Computed values

adsorbate-free Rh(111), C atom (in CO; bonded to O, and to Rh of the surface) of reacted Cr(CO)6 (split into C4CrO4 (on Rh) and 2 × CO (on Rh)), adsorbed at a surface density of 1.01 × 10¹⁴ per cm² / RPBE ΔSCF on r²SCAN+rVV10 geometries (remark: its lab check passed, but had no case like this; other products may be lower) / C 1s binding energy (referenced to the Fermi level, calibrated to one measured line): 285.81 eV